Simulation summary

At the ωB97X-D3(BJ) level, the reactant complex (RC) for the abstraction Ta(CH3O)5(g) + CH3(g) → Ta(CH3O)4(HCHO)(g) + CH4(g) (doublet spin state) shows a r(C–H) of the scissile bond of 1.10 Å, a C–H Mayer BO (bond cleaved in the reaction) of 0.96, a C–H distance (bond formed in the reaction) of 2.88 Å and a C-H MBO (bond formed on reaction) of 0.00.